reaction Rh(MeCp)(chd)* → Rh(MeCp)* + chd* on Rh(100), chd: 1,3-cyclohexadiene / harmonic transition-state theory on optB88-vdW//rev-vdW-DF2 (remark: the same calculation in rev-vdW-DF2 missed its lab check on barriers; a ligand is bound by another atom than usual; an adsorbate's ring lies on the surface, and has nearly left its metal; the path may rise further; only an estimate, as no saddle converged) / log10 of the reverse rate coefficient in s⁻¹ per surface site at 300 °C, for unit coverages of the reacting species: -15.5
clean tantalum-terminated θ-TaN(0001) surface, etch step CF4(g) → CF3 (on 3 Ta) + F (on 3 Ta) (CF4 breaking its C-F bond), 0.89 nm^2 surface supercell / r2SCAN+rVV10 (remark: not checked against measurements; its electronic state is in doubt; the surface is metastable, as it has a lower form) / energy of adsorption before the reaction step (negative if bound): -0.20 eV / reaction energy relative to the separated reactants: -3.35 eV
HfZrO4 (hafnium zirconate) in No. 7, tantalum atom occupying a hafnium lattice site, polar orthorhombic phase, Hf and Zr in alternate (001) planes, charge -2, spin 1/2, about C1 symmetry, nucleus: Ta with 6 O at 2.06 to 2.36 Å, part of the defect and with the most spin / r2SCAN on HSE06 geometries (remark: transition-metal guests' couplings missed their lab check; this charge is never the stable one; the orbital term is left out, and may be large; the isotropic part lacks core polarization; in a test radical the isotropic part was over 25% off the all-electron value) / ¹⁸¹Ta anisotropic hyperfine parameter b (A∥ = a + 2b): 34.9 MHz
alpha-Al2O3 in R-3c, Ge on Al's site next to La on Al's site, charge 0, spin 1/2, about C1 symmetry, nucleus: O with 3 Al at 1.84 to 1.96 Å and 1 Ge at 1.94 Å, 1.94 Å from the atom with the most spin / HSE06 (remark: this charge is never the stable one) / l = 1 component of the spin population in the atom's PAW sphere: 0.109 electrons
tin interstitial in amorphous TiB2, relaxed from the largest voids, site-averaged / r2SCAN (remark: a learned potential made the glass) / q_Bader(Sn) at the energy minimum: 0.24 e / VB(Sn), relaxed site: 18.7 Å^3 / local magnetic moment of Sn in the relaxed position: 0 μ_B / equilibrium distance between Sn and the closest atom: 2.36 angstrom
reaction Mn(CF3)(CO)5(g) + e⁻ → Mn(CF3)(CO)4⁺(g) + CO(g) + 2e⁻ / r2SCAN-D4//ωB97X-D3(BJ) (remark: not checked against measurements; the double hybrid and the other functionals disagree; a ground state's spin is unsure) / thermochemical onset at 0 K: 10.55 eV
hydroxylated cubic bixbyite In2O3(111) with 3.4 bridging OH groups per nm², reaction O-SnMe3* + H2O → O-SnMe2(OH)* + CH4 (co-reactant's ligand exchange; following O-H* + SnMe4 → O-SnMe3* + CH4; the grafted Sn is bonded to one O of the surface), periodic surface cell, 1.78 nm² / transition-state theory on RPBE//r2SCAN+rVV10 (remark: r2SCAN+rVV10 missed its lab check on barriers; a higher saddle may lie on the way; the barrier may be largely the molecule's release from another site) / base-10 logarithm of the per-site rate (s⁻¹, per free site) of barrier crossing from the gas at 1 Torr and 200 °C: -16.6 / base-10 logarithm of the per-site rate (s⁻¹, per free site) of barrier crossing from the gas at 1 Torr and 300 °C: -13.6 / base-10 logarithm of the per-site rate (s⁻¹, per free site) of barrier crossing from the gas at 1 Torr and 400 °C: -11.4 / log10 k_ads→TS (k in s⁻¹) at 100 °C: -15.0 / log10 k_ads→TS (k in s⁻¹) at 200 °C: -9.3 / log10 k_ads→TS (k in s⁻¹) at 300 °C: -5.6
monoclinic hafnium dioxide, osmium atom occupying a hafnium lattice site, charge -1, spin 1/2, about C1 symmetry, nucleus: Hf with 7 O at 2.05 to 2.23 Å, 3.16 Å from the atom with the most spin / r2SCAN on HSE06 geometries / spin density integrated over the atom's Voronoi cell: 0.000 electrons